{"formula": "F₆Lu₃O₄P", "sg": "C222", "xc": "r2SCAN+rVV10", "net magnetization [μB/atom]": 0.00}